Simulation summary

With SevenNet-l3i5+D3(BJ) (machine-learned potential), we obtain for Ti$_{2}$HfBa$_{3}$O$_{9}$ [P4mm] (-1.2% biaxial strain parallel to (001)) (remark: doubtful) a strain energy of 3.849 meV/atom and an average in-plane stress (tensile positive) of -3.627 GPa.

With GGA-PBE, we obtain for ordered InGa0.5Al0.5O3 [R3] a formation energy of -1.93 eV/atom.

Calculations on Ni4SeTe3 [P4mm] with GGA-PBE yield a density of states within about 0.2 eV of the Fermi energy of 0.972 states/eV per atom.

With GGA-PBEsol, we obtain for Bi$_{2}$SnSr [I4/mmm] (ε = +1.6% along [110], all other strain components zero) a computed band gap of 0.00 eV.